Q: What does GGA-PBE give for the (10-10) surface of Hf2S [P63/mmc] (11.7 Å film)?
A: The average DOS within approximately ±0.2 eV of the Fermi level is 0.708 states/eV per atom.

Q: What does r²SCAN give for a (100)-oriented surface of LaRh<sub>2</sub>B<sub>2</sub>C [I4/mmm, tetragonal] (3.9 Å thin film) (remark: doubtful: it includes the strain energy of another functional's geometry)?
A: The surface energy is 1.8 J/m².

Task: estimate the GGA-PBEsol result for SiGe3O8 [P-4m2].
Answer: volume per atom 20 Å³ per atom

Task: estimate the GGA-PBE result for neutral antisite antimony on the bismuth sublattice in BiSb [R3m, rhombohedral] (32-atom cell, Bi-rich growth conditions) (remark: doubtful: it includes the strain energy of another functional's geometry).
Answer: energy of formation -0.1 eV

Task: estimate the GGA-PBEsol result for a neutral Pb interstitial in SrCa6Pb [P4/mmm] (32-atom cell, from the pure elements).
Answer: energy of formation -0.9 eV

Q: What does GGA-PBE give for a neutral nitrogen vacancy (site 1 of 2) in ZrTiN<sub>2</sub>O [Cc, monoclinic] (30 atoms per supercell, pure elements as reference)?
A: The energy of formation is 3.2 eV.

Q: What does revPBE give for a (100)-oriented surface of BaFe<sub>2</sub>PAs [I4mm, tetragonal] (7.8 Å thin film) (remark: doubtful)?
A: The average DOS within approximately ±0.2 eV of the Fermi level is 1.449 states/eV per atom.

Task: estimate the GGA-PBEsol result for ZnCdTi2O6 [R3].
Answer: ε(0) 24